clean Si(111)-(2×2) adatom reconstruction, reaction SiH2Br2(g) → SiH2Br* + Br* (dissociative adsorption; SiH2Br goes to the Si rest atom and Br to the Si adatom) at an adatom and the nearest rest atom (bare Si and bare Si), 1.54 nm² cell by rev-vdW-DF2//r2SCAN+rVV10 (remark: not checked against measurements) → adsorption energy before reaction (negative if bound) -0.49 eV, reaction energy from separated reactants to product -2.09 eV
O-precovered W(110) (0.5 ML, 3-fold hollows, 2×1 overlayer), reaction MeOH → OMe* + H* (dissociative adsorption), 1.13 nm² cell by rev-vdW-DF2//r2SCAN+rVV10 (remark: not checked against measurements) → adsorption energy before reaction (negative if bound) -0.81 eV, reaction energy from separated reactants to product -0.65 eV, ΔE_rxn from the separated reactants to the product, at the most favourable site found -1.96 eV
clean Ge(111)-(2×2) adatom reconstruction, reaction Si4H10(g) → Si2H5* + Si2H5* (dissociative adsorption; Si2H5 goes to the Ge rest atom and Si2H5 to the Ge adatom) at an adatom and the nearest rest atom (bare Ge and bare Ge), 1.66 nm² cell by r2SCAN+rVV10 (remark: not checked against measurements) → adsorption energy before reaction (negative if bound) -0.57 eV, reaction energy from separated reactants to product -1.53 eV
α-cristobalite SiO2(101) surface with 4.9 NH2 groups per nm², etch step (*O)3Si(NH2) + HCl(g) → (*O)2SiCl(NH2) + *OH (HCl breaking the Si-O back bond), 1.63 nm² cell by HSE06-D3(BJ)//r2SCAN+rVV10 with a CCSD(T) cluster correction (remark: not checked against measurements; a proton is already shared or passed in the adsorbed state; the surface is metastable, as it has a lower form) → reactant adsorption energy (negative if bound) -0.59 eV